Computed values

| crystal | case | functional | remark | average bulk-referenced IP of the two surfaces [eV] |
|---|---|---|---|---|
| unsupported 8-cation-layer Hf<sub>0.5</sub>Zr<sub>0.5</sub>O<sub>2</sub> (100) slab cleaved from the tetragonal P42/nmc phase | 3.6 x 3.6 x 5.2 Å reference cell for hkl, interleaved Hf and Zr planes, top and bottom surfaces each with 1 HCl adsorbed per 37 Å² cell | r2SCAN+rVV10 | the same calculation in HSE06 missed its lab check; sensitive to the arrangement of H; the k-mesh can miss a band edge | 8.16 |